First-principles data

| Compound | Symmetry | System | Theory | Remark | Result |
|---|---|---|---|---|---|
| β polymorph of Ga2O3 (C2/m) with 9.5×10²⁰ titanium atoms per cm³ in place of 2.5% of its gallium atoms | - | neutral dopant in a periodic supercell, site coordinated by 6 O, undoped r2SCAN lattice parameters, without SOC | r2SCAN | not checked against measurements; dopant states pin the Fermi level, so the carrier count is an estimate | mean energy of the lowest minority-spin Ti d level in the conduction band (above the valence band edge) 5.04 eV; bottom of the lowest minority-spin Ti d level in the conduction band (above the valence band edge) 4.91 eV; top of the lowest minority-spin Ti d level in the conduction band (above the valence band edge) 5.14 eV; filling of the lowest minority-spin Ti d level in the conduction band 0.0 %; share on Ti of the lowest minority-spin Ti d level in the conduction band 76 % |
| cubic NiAl | #221 | [110] compression with full transverse and shear relaxation | r2SCAN | - | lateral strain ε_lat parallel to [001] at 0.8% axial shortening 0.6 %; lateral strain ε_lat parallel to [001] at 2% axial shortening 1.6 %; lateral strain ε_lat parallel to [001] at 4% axial shortening 3.8 %; lateral strain ε_lat parallel to [001] at 6% axial shortening 6.1 %; lateral strain ε_lat parallel to [001] at 8% axial shortening 8.8 %; lateral strain ε_lat parallel to [001] at 10% axial shortening 11.7 % |
| neutral loss of OAc on electron ionization of gaseous TaCl4(OAc) (products: TaCl4⁺ + OAc + 2 e⁻) | - | - | r2SCAN-D4//ωB97X-D3(BJ) | not checked against measurements | 0 K thermochemical threshold energy 11.15 eV |
| cubic Rh | #225 | bound vacancy–fluorine pair | r2SCAN | not checked against measurements | base-10 logarithm of the number of vacancies per host atom needed to bind half of the fluorine atoms at 100 °C -46.5; base-10 logarithm of the number of vacancies per host atom needed to bind half of the fluorine atoms at 400 °C -26.7; base-10 logarithm of the number of vacancies per host atom needed to bind half of the fluorine atoms at 800 °C -17.6 |
| bare α-Al2O3(0001) | - | ordered monolayer of the carboxylic acid C13H10O2 (R-COOH → RCOO* + H*, R = biphenyl-4-yl, H* on a surface anion) | optB88-vdW on rev-vdW-DF2 geometries | not checked against measurements; a small difference, which magnifies errors | energy change per molecule added on taking the packing density from 2.56 to 3.41 per nm² (negative if energy is released) -3.9 eV; energy change per molecule added on taking the packing density from 3.41 to 5.11 per nm² (negative if energy is released) -3.0 eV |
| self-trapped holes (a peroxide at charge +2) in amorphous In-Ga-Zn oxide (In:Ga:Zn = 3:1:2) | - | mean over sites at the top of the valence band | r2SCAN | a learned potential made the glass; not checked against measurements, and a related check on crystals missed | (0/+2) defect level below the bottom of the conduction band 1.12 eV; (0/+2) defect level above the top of the valence band -0.03 eV |
| Al(CH2CHCH2)Cl* fragmentation step giving AlCl* + CH2CHCH2* on a CoAl(110) slab with an Al/Co mixed termination | - | - | r2SCAN+rVV10//rev-vdW-DF2 | this method puts whole depositions too far uphill; the slab's lower magnetic state isn't used | ΔE_rxn (species adsorbed separately) -0.21 eV |
| p(2×2) asymmetric-dimer reconstruction of clean Si(100) | - | surface Si atom (bonded to H and 3 Si; 0.5 Å below the adsorbate-free surface's top heavy atom) beside intact adsorbed SiH3(NiPr2), coverage 0.85 × 10¹⁴ cm⁻² | PBEsol ΔSCF on r2SCAN+rVV10 geometries | its lab check passed, but had no case like this; at best metastable, as a reacted form is lower | BE(Si 2p3/2) relative to E_vac of the surface prior to adsorption (single-line experimental calibration) 104.85 eV; EB(Si 2p3/2) − EB(substrate Si 2p3/2) 0.51 eV |
| Ru | - | substitutional Ag atom | PBEsol | this method missed its lab check | minimum principal component of the elastic dipole tensor (positive = expansive) 5.2 eV; median of the three elastic dipole tensor eigenvalues (positive when the crystal tends to expand) 5.2 eV; largest principal value of the elastic dipole tensor (positive for lattice expansion) 7.6 eV |
| Mo2Cl10 sublimation to MoCl5 vapor (per 1/2 mol of Mo2Cl10) | - | crystal of discrete molecules packed in P-1, 1 f.u. in the primitive cell | rev-vdW-DF2 | this method missed its lab check on differences between like compounds; probably too high, as the crystal has no thermal expansion or disorder; the crystal has an imaginary mode; the crystal's vibrations may need more k-points; the crystal's electronic state is unsure | subl. entropy (298 K, 1 bar) 191 J/(mol K) |
| amorphous Si3N4 with 4.3 NH2 and 4.3 NH per nm² | - | (dimethylamino)dimethyl(octyl)silane adsorbed, 2.33 nm² cell | r2SCAN+rVV10 | not checked against measurements; one patch of a glass that a learned potential made; the slab has a lower form | ΔE_ads for the molecularly adsorbed state (negative = stable) -1.10 eV |
| InAs | - | H at the As position, q = +2, H relaxed into a vacancy–H_i-like complex, phonon–electron scattering omitted, n_def = 1 × 10^20 cm^-3 | PBEsol (partly with r2SCAN force constants) + T-matrix and Boltzmann transport | the same calculation in r2SCAN missed its lab check on dopants that give free carriers; the defect's scattering is probably a little low; the host's gap nearly or wholly closes in this functional | phonon thermal conductivity at 300 K with defect-induced force-constant changes but no mass difference 7.09 W/(m K) |